## monoclinic GdCrAs₃₀Te₁₆Se₃₂ in Cm, #8
r2SCAN+rVV10 results
volume: 26.0 Å³ per atom